First-principles data

r²SCAN ΔSCF on r²SCAN+rVV10 geometries run on hydroxylated monoclinic HfO2(-111), with 2.3 terminal OH and 2.3 bridging OH per nm², surface Hf atom (bonded to 6 O, and to P of the adsorbate; 1.8 Å below the adsorbate-free surface's top heavy atom) beside intact adsorbed PH3, coverage 0.76 per nm² (remark: its lab check passed, but had no case like this; less sure for a transition metal in a compound) finished: core-level Hf 4f7/2 binding-energy shift (relative to the substrate's own line) = 0.09 eV, initial-state part of the Hf 4f7/2 shift (relative to the substrate's own line) = 0.07 eV, final-state (screening) part of the Hf 4f7/2 shift (relative to the substrate's own line) = 0.02 eV